DFT results

1. AlAg (#227): HISS density of states within about 0.2 eV of the Fermi level 0.241 states/eV per atom
2. Ga4AlSb3Se3 (#25): PET-OMat-S (machine-learned potential) transverse speed of sound in a polycrystal 2.038 km/s, elastic Debye temperature 217.8 K